We ran BLYP on a neutral Pd-on-Pt antisite in RhPtPdSn (space group Pmmm) (32-atom cell, from the pure elements) (remark: doubtful: it includes the strain energy of another functional's geometry) and found that its defect formation energy is -0.1 eV.